First-principles data

Crystal; System; Theory; Remark; Result
amorphous SiO₂ with a surface OH density of 4.1 nm⁻²; "Si atom (in SiH3; bonded to 3 H, and to O of the surface) of the adsorbed product of the step O-H* + Si2H6 → O-SiH3* + SiH4, coverage 0.69 per nm²"; r2SCAN ΔSCF on r2SCAN+rVV10 geometries; "not checked against measurements; one small patch, and a learned potential made the glass; the surface is metastable, as it has a lower form; the product may have lower forms"; "Si 2p3/2 XPS chemical shift referenced to the Si atom bonded to Si and 3 H in the free Si₂H₆ molecule 0.79 eV; initial-state contribution to the Si 2p3/2 core-level shift relative to Si bonded to 3 H and Si in gas-phase Si₂H₆ 0.97 eV; ΔBE_final-state(Si 2p3/2) vs. Si bonded to 3 H and Si in Si₂H₆(g) -0.18 eV"
Ir(111) slab with a p(2×2) array of O adatoms in threefold fcc positions (¼ monolayer); "Si atom (in H4NSi3; bonded to H and N, and to O and Ir of the surface) of reacted trisilylamine (split into H4NSi3 (on Ir and O) and 5 × H (on Ir)), coverage 0.98 per nm²"; PBEsol ΔSCF on r2SCAN+rVV10 geometries; "not checked against measurements; other products may be lower"; ΔBE(Si 2p3/2) vs. Si bonded to 3 H and N in SiH₃(NSi₂H₆)(g) (adsorbate-free surface work function added) -0.98 eV
bare RuAl(110); "Si atom (in C2H6Si; bonded to 2 C, and to 2 Ru of the surface) of reacted SiMe3Cl (split into C2H6Si (on Ru), CH3 (on Ru) and Cl (on Al and Ru)), coverage 1.00 per nm²"; RPBE ΔSCF on r2SCAN+rVV10 geometries; "not checked against measurements; other products may be lower"; chemical shift of the silicon 2p3/2 binding energy relative to Si with 3 C and one Cl as neighbours in chlorotrimethylsilane vapour, with the surface's pre-adsorption work function added -3.06 eV
Al₂O₃ (amorphous, 7.2 surface F per nm²); Si atom (bonded to 3 C and Cl) of intact adsorbed SiMe3Cl, coverage 0.90 per nm²; PBEsol ΔSCF on r2SCAN+rVV10 geometries; "not checked against measurements; one small patch, and a learned potential made the glass; the surface is metastable, as it has a lower form"; ΔBE(Si 2p3/2) vs. Si bonded to 3 C and 1 Cl in Me3SiCl(g) 0.67 eV
clean amorphous InGaZnO₄ surface; Si atom (bonded to 2 N and 2 C) of intact adsorbed SiMe2(NMe2)2, coverage 0.86 per nm²; PBEsol ΔSCF on r2SCAN+rVV10 geometries; "not checked against measurements; one small patch, and a learned potential made the glass"; Si 2p3/2 core-level shift relative to Si bonded to 2 N and 2 C in gas-phase SiMe2(NMe2)2 1.86 eV
Si₀.₅Ge₀.₅(100)-(2×1) slab whose dimer atoms each carry one H; "Si atom (in C3H9Si; bonded to 3 C, and to Si of the surface) of the adsorbed product of the step Si-H* + SiMe3(NMe2) → Si-SiMe3* + HNMe2, coverage 0.82 per nm²"; HSE06 ΔSCF on r2SCAN+rVV10 geometries; "not checked against measurements; one random arrangement of the alloy; the product may have lower forms"; Si 2p3/2 core-level shift relative to Si bonded to N and 3 C in gas-phase SiMe3(NMe2) -1.39 eV
bare (111)-oriented copper surface; Si atom (bonded to 3 C and Cl) of intact adsorbed SiMe3Cl, coverage 1.14 per nm²; RPBE ΔSCF on r2SCAN+rVV10 geometries; "not checked against measurements; the hole is probably overscreened in this small cell"; chemical shift of the silicon 2p3/2 binding energy relative to Si with 3 C and one Cl as neighbours in chlorotrimethylsilane vapour, with the surface's pre-adsorption work function added -0.78 eV
clean NiAl(110) surface; Si atom (bonded to H and N, and to 2 Ni of the surface) of intact adsorbed SiH3(NEt2), coverage 1.08 per nm²; PBEsol ΔSCF on r2SCAN+rVV10 geometries; not checked against measurements; core-level Si 2p3/2 binding-energy shift (relative to Si bonded to 3 H and N in gaseous SiH3(NEt2), after adding the adsorbate-free surface's work function) -1.04 eV
bare (0001)-oriented ruthenium surface; Si atom (bonded to N and 3 C) of intact adsorbed SiMe3(NEt2), coverage 0.99 per nm²; RPBE ΔSCF on r2SCAN+rVV10 geometries; "not checked against measurements; the hole is probably overscreened in this small cell"; core-level Si 2p3/2 binding-energy shift (relative to Si bonded to N and 3 C in gaseous SiMe3(NEt2), after adding the adsorbate-free surface's work function) 0.25 eV
bare NiSi(010), in the setting Pnma, whose b is the shortest axis; "Si atom (in C6H18N3Si; bonded to 3 N, and to Si of the surface) of reacted SiH(NMe2)3 (split into C6H18N3Si (on Si) and H (on Ni)), coverage 0.89 per nm²"; PBEsol ΔSCF on r2SCAN+rVV10 geometries; "not checked against measurements; the thin slab distorts; the surface is metastable, as it has a lower form; other products may be lower"; core-level Si 2p3/2 binding-energy shift (relative to Si bonded to H and 3 N in gaseous SiH(NMe2)3, after adding the adsorbate-free surface's work function) 0.05 eV
bare (110)-oriented tungsten surface; "Si atom (in Cl2HSi; bonded to H and 2 Cl, and to 4 W of the surface) of reacted SiHCl3 (split into Cl2HSi (on W) and Cl (on W)), coverage 0.88 per nm²"; PBEsol ΔSCF on r2SCAN+rVV10 geometries; "not checked against measurements; other products may be lower"; vacuum-referenced Si 2p3/2 BE shift (WF of the adsorbate-free surface added) from Si coordinated to H and 3 Cl in SiHCl₃ vapor -3.85 eV
silicon (100) surface in the 2×1 reconstruction with one chlorine atom bonded to each dimer atom; "Si atom (in SiH3; bonded to 3 H, and to Si of the surface) of reacted Si2H6 (split into ClH3Si (with Cl from the slab, with no bond to the surface) and SiH3 (on Si)), coverage 0.85 per nm²"; r2SCAN ΔSCF on r2SCAN+rVV10 geometries; "not checked against measurements; other products may be lower"; "Si 2p3/2 XPS chemical shift referenced to the Si atom bonded to Si and 3 H in the free Si₂H₆ molecule -1.27 eV; initial-state contribution to the Si 2p3/2 core-level shift relative to Si bonded to 3 H and Si in gas-phase Si₂H₆ 0.73 eV; ΔBE_final-state(Si 2p3/2) vs. Si bonded to 3 H and Si in Si₂H₆(g) -2.00 eV"
bare β-Si₃N₄ (0001) surface; Si atom (bonded to 4 H) of intact adsorbed SiH4, coverage 0.67 per nm²; r2SCAN ΔSCF on r2SCAN+rVV10 geometries; "not checked against measurements; the surface is metastable, as it has a lower form; at best metastable, as a reacted form is lower"; "Si 2p3/2 binding energy shift relative to Si bonded to 4 H in gas-phase SiH₄ -0.37 eV; Si 2p3/2 CLS in the initial-state approximation, relative to Si bonded to 4 H in an isolated SiH₄ molecule 1.62 eV; electronic relaxation part of the silicon 2p3/2 XPS shift, referenced to Si attached to 4 H in SiH₄ vapour -1.99 eV"
amorphous HfO₂ with a surface OH density of 6.7 nm⁻²; Si atom (bonded to N and 3 C) of intact adsorbed trimethyl(pyrrolidino)silane, coverage 0.84 per nm²; r2SCAN ΔSCF on r2SCAN+rVV10 geometries; "not checked against measurements; one small patch, and a learned potential made the glass"; "core-level Si 2p3/2 binding-energy shift (relative to Si bonded to N and 3 C in gaseous SiMe3(NC4H8)) -0.35 eV; initial-state part of the Si 2p3/2 shift (relative to Si bonded to N and 3 C in gaseous SiMe3(NC4H8)) 0.66 eV; final-state (screening) part of the Si 2p3/2 shift (relative to Si bonded to N and 3 C in gaseous SiMe3(NC4H8)) -1.01 eV"
bare CoSi₂(111) slab whose topmost trilayer is Si–Co–Si; "Si atom (in Cl2Si; bonded to 2 Cl, and to Co of the surface) of reacted SiCl4 (split into Cl2Si (on Co) and 2 × Cl (on Co and Si)), coverage 0.91 per nm²"; r2SCAN ΔSCF on r2SCAN+rVV10 geometries; "not checked against measurements; other products may be lower"; "XPS chemical shift of Si 2p3/2 vs. Si bonded to 4 Cl in SiCl₄(g) (adsorbate-free surface work function added) -3.76 eV; initial-state Si 2p3/2 CLS vs Si bonded to 4 Cl in SiCl₄(g), after adding Φ of the adsorbate-free surface -0.54 eV; screening contribution to the Si 2p3/2 binding energy shift with respect to Si bound to 4 Cl in gaseous SiCl₄, with the work function of the adsorbate-free surface added -3.22 eV"
bare C54-TiSi2(001); Si atom (bonded to 4 F, and to Si of the surface) of intact adsorbed SiF4, coverage 0.64 per nm²; RPBE ΔSCF on r2SCAN+rVV10 geometries; "not checked against measurements; the thin slab distorts; the surface is metastable, as it has a lower form; a bond of the surface opens"; XPS chemical shift of Si 2p3/2 vs. Si bonded to 4 F in SiF₄(g) (adsorbate-free surface work function added) -5.19 eV
bare Co(0001); Si atom (bonded to 3 C and Cl) of intact adsorbed SiMe3Cl, coverage 1.19 per nm²; PBEsol ΔSCF on r2SCAN+rVV10 geometries; "not checked against measurements; at best metastable, as a reacted form is lower; the hole is probably overscreened in this small cell"; chemical shift of the silicon 2p3/2 binding energy relative to Si with 3 C and one Cl as neighbours in chlorotrimethylsilane vapour, with the surface's pre-adsorption work function added -0.57 eV
bare (110)-oriented molybdenum surface; Si atom (bonded to H and 3 Cl) of intact adsorbed SiHCl3, coverage 0.89 per nm²; PBEsol ΔSCF on r2SCAN+rVV10 geometries; "not checked against measurements; at best metastable, as a reacted form is lower"; vacuum-referenced Si 2p3/2 BE shift (WF of the adsorbate-free surface added) from Si coordinated to H and 3 Cl in SiHCl₃ vapor -1.86 eV